| Formula | Space group | System | Method | Volume [Å3/atom] |
|---|---|---|---|---|
| MoSTe | R3m | -3% biaxial strain in the (0001) plane | DFT-LDA | 19.7 |